Calculated properties

* YAgBi2 (P4/nmm): r²SCAN magnetic moment per atom 0.00 μ_B/atom
* NaLi2PdPt2 (P4/mmm): r²SCAN magnetic moment per atom 0.00 μ_B/atom
* GeHoPd5 (P4/mmm): PBEsol, at 300 K with vibrations vibrationally corrected PBEsol equilibrium volume at room temperature 16.62 Å³ per atom
* Fe2IrPt (I4/mmm), double counting: fixed, kelvin: 600: PBEsol+DMFT at 600 K with a fixed double counting, paramagnetic calculated paramagnetic-phase band gap from dynamical mean-field theory 0.0 eV, largest persistent on-site moment along one axis in the paramagnetic DMFT solution 2.4 Bohr magnetons, largest equal-time local moment along one axis in DMFT 2.69 Bohr magnetons
* ScAl3C3 (R3m): r²SCAN+rVV10 formation enthalpy -0.48 eV per atom
* Na2Te4O9 (P-1): r²SCAN magnetic moment per atom 0.00 μ_B/atom
* HfRaS3 (Pnma): r²SCAN+rVV10 lowest optical phonon frequency at Γ 41 cm⁻¹, maximum zone-center phonon frequency with LO-TO splitting 361 cm⁻¹, average frequency ω_avg of the polar lattice vibrations 105 cm⁻¹
* KLiZn2As2 (P-6m2): r²SCAN calculated density 3.93 g cm⁻³, cohesive energy of the solid 2.37 eV per atom